Calculated properties

reaction [Sr(H2O)9]²⁺ + C6H4O2²⁻ ⇌ [Sr(C6H4O2)(H2O)6] + 3 H2O in aqueous solution, ligand, in any protonation state: catecholate; PBE0-D3(BJ)/SMD//B3LYP-D4 with no outer waters (remark: the same calculation in ωB97M-V/SMD missed its lab check; the method's mean absolute error on like measurements is 8.8 log units); log10 of the binding constant at 25 °C 14.3
[Ru(NH3)2(H2O)4]²⁺ + NH3 ⇌ [Ru(NH3)3(H2O)3]²⁺ + H2O in water; r2SCAN-D4/SMD//B3LYP-D4 with no outer waters (remark: the same calculation in ωB97M-V/SMD missed its lab check; the method's mean absolute error on like measurements is 8.8 log units); log10 of the binding constant at 25 °C 9.3
[Fe(NH2OH)(H2O)5]²⁺ + NH2OH ⇌ [Fe(NH2OH)2(H2O)4]²⁺ + H2O in water, ligand, in any protonation state: hydroxylamine; ωB97M-V/SMD//B3LYP-D4 with no outer waters (remark: this method missed its lab check; the method's mean absolute error on like measurements is 8.1 log units); log10 of the binding constant at 25 °C 0.1; standard Gibbs energy of reaction at 25 °C -0.8 kJ/mol
[Pt(NH3)2(H2O)2]²⁺ + NH3 ⇌ [Pt(NH3)3(H2O)]²⁺ + H2O in water; ωB97M-V/SMD//B3LYP-D4 with 12 explicit outer waters (remark: this method missed its lab check; the method's mean absolute error on like measurements is 1.8 log units); log10 of the binding constant at 25 °C 9.2; standard Gibbs energy of reaction at 25 °C -52.3 kJ/mol
formation of [Cd(C3H4N2)(H2O)5]²⁺ from [Cd(H2O)7]²⁺ and C3H4N2 with release of 2 H2O in aqueous solution, ligand, in any protonation state: pyrazole; LC-ωPBE-D3(BJ)/SMD//B3LYP-D4 with no outer waters (remark: the same calculation in ωB97M-V/SMD missed its lab check; the method's mean absolute error on like measurements is 8.8 log units); log10 of the binding constant at 25 °C 4.4
formation of [Ru(C2H7NO)2(H2O)2]³⁺ from [Ru(C2H7NO)(H2O)4]³⁺ and C2H7NO in aqueous solution with release of 2 H2O, ligand, in any protonation state: ethanolamine; ωB97M-V/SMD//B3LYP-D4 with no outer waters (remark: this method missed its lab check; the method's mean absolute error on like measurements is 8.1 log units); log10 of the binding constant at 25 °C 13.8; standard Gibbs energy of reaction at 25 °C -78.5 kJ/mol
aqueous equilibrium [Y(H2O)8]³⁺ + HPO4²⁻ ⇌ [Y(HPO4)(H2O)8]⁺, ligand, in any protonation state: phosphate; LC-ωPBE-D3(BJ)/SMD//B3LYP-D4 with no outer waters (remark: the same calculation in ωB97M-V/SMD missed its lab check; the method's mean absolute error on like measurements is 8.8 log units); log10 of the binding constant at 25 °C 11.6
C2O4²⁻ coordination to aqueous [Al(C2O4)(H2O)4]⁺ forming [Al(C2O4)2(H2O)2]⁻ with loss of 2 H2O, ligand, in any protonation state: oxalate; r2SCAN-D4/SMD//B3LYP-D4 with 12 explicit outer waters (remark: the same calculation in ωB97M-V/SMD missed its lab check; the method's mean absolute error on like measurements is 1.9 log units); log10 of the binding constant at 25 °C 3.2
the aqueous equilibrium [TiF5(H2O)]²⁻ + F⁻ ⇌ [TiF6]³⁻ + H2O; r2SCAN-D4/SMD//B3LYP-D4 with no outer waters (remark: the same calculation in ωB97M-V/SMD missed its lab check; the method's mean absolute error on like measurements is 8.8 log units); log10 of the binding constant at 25 °C 6.6
ligand exchange [Ni(H2O)6]²⁺ + NO2⁻ ⇄ [Ni(NO2)(H2O)4]⁺ + 2 H2O in aqueous medium, ligand, in any protonation state: nitrite; r2SCAN-D4/SMD//B3LYP-D4 with 12 explicit outer waters (remark: the same calculation in ωB97M-V/SMD missed its lab check; the method's mean absolute error on like measurements is 1.9 log units); log10 of the binding constant at 25 °C 3.5
the aqueous equilibrium [Pd(H2O)4]²⁺ + C3H3N2⁻ ⇌ [Pd(C3H4N2)(OH)(H2O)2]⁺ + H2O, ligand, in any protonation state: pyrazole; ωB97M-V/SMD//B3LYP-D4 with 12 explicit outer waters (remark: this method missed its lab check; the method's mean absolute error on like measurements is 1.8 log units; a structure keeps a stray imaginary mode); log10 of the binding constant at 25 °C 19.9; standard Gibbs energy of reaction at 25 °C -113.8 kJ/mol
aqueous equilibrium [Al(SO4)(H2O)5]⁺ + SO4²⁻ ⇌ [Al(SO4)2(H2O)4]⁻ + H2O, ligand, in any protonation state: sulfate; ωB97M-V/SMD//B3LYP-D4 with 12 explicit outer waters plus a DLPNO-CCSD(T) correction found without them (remark: the same calculation in ωB97M-V/SMD missed its lab check; the method's mean absolute error on like measurements is 2.3 log units); log10 of the binding constant at 25 °C 2.6
the aqueous equilibrium [Zn(C2H8N2)(H2O)4]²⁺ + C2H8N2 ⇌ [Zn(C2H8N2)2(H2O)2]²⁺ + 2 H2O, ligand, in any protonation state: ethylenediamine; ωB97M-V/SMD//B3LYP-D4 with 12 explicit outer waters plus a DLPNO-CCSD(T) correction found without them (remark: the same calculation in ωB97M-V/SMD missed its lab check; the method's mean absolute error on like measurements is 2.3 log units; a structure keeps a stray imaginary mode); log10 of the binding constant at 25 °C 8.2
reaction [Cu(H2O)4]⁺ + C3H4N2 ⇌ [Cu(C3H4N2)(H2O)3]⁺ + H2O in aqueous solution, ligand, in any protonation state: pyrazole; r2SCAN-D4/SMD//B3LYP-D4 with 12 explicit outer waters (remark: the same calculation in ωB97M-V/SMD missed its lab check; the method's mean absolute error on like measurements is 1.9 log units); log10 of the binding constant at 25 °C 8.8
reaction [Ni(HO2)(H2O)5]⁺ + HO2⁻ ⇌ [Ni(HO2)2(H2O)4] + H2O in water, ligand, in any protonation state: peroxide; ωB97M-V/SMD//B3LYP-D4 with no outer waters (remark: this method missed its lab check; the method's mean absolute error on like measurements is 8.1 log units); log10 of the binding constant at 25 °C 7.5; standard Gibbs energy of reaction at 25 °C -42.7 kJ/mol
reaction [Cu(H2O)6]²⁺ + C3H5NO2S²⁻ ⇌ [Cu(C3H5NO2S)(H2O)3] + 3 H2O in aqueous solution, ligand, in any protonation state: L-cysteinate; PBE0-D3(BJ)/SMD//B3LYP-D4 with 12 explicit outer waters (remark: the same calculation in ωB97M-V/SMD missed its lab check; the method's mean absolute error on like measurements is 2.2 log units); log10 of the binding constant at 25 °C 23.1